First-principles data

## VTiAgO5 (P2_12_12_1, No. 19)
r2SCAN meta-GGA results
formation energy from the elements: -2.35 eV per atom

## W3Fe4MnO16 (C2, No. 5)
r2SCAN+U results
formation energy from the elements: -1.98 eV per atom

## SnBa2GeO6 (P2_1/c, No. 14)
r2SCAN meta-GGA results
formation energy from the elements: -2.44 eV per atom

## ZrLaO2 (P3, No. 143)
r2SCAN meta-GGA results
formation energy from the elements: -2.96 eV per atom